Computed values

With PBEsol, we obtain for cleavage on the (100) plane of Co [Fm-3m] (cut across the 1.73 Å interlayer gap) a largest local moment μ<sub>max</sub> for a cleavage gap opened by 0.15 Å without relaxation of 1.70 μ_B, a largest local moment μ<sub>max</sub> for a cleavage gap opened by 0.3 Å without relaxation of 1.74 μ_B, a largest local moment μ<sub>max</sub> for a cleavage gap opened by 0.45 Å without relaxation of 1.78 μ_B, a largest local moment μ<sub>max</sub> for a cleavage gap opened by 0.6 Å without relaxation of 1.80 μ_B, a largest local moment μ<sub>max</sub> for a cleavage gap opened by 0.64 Å without relaxation of 1.81 μ_B and a largest local moment μ<sub>max</sub> for a cleavage gap opened by 0.8 Å without relaxation of 1.83 μ_B.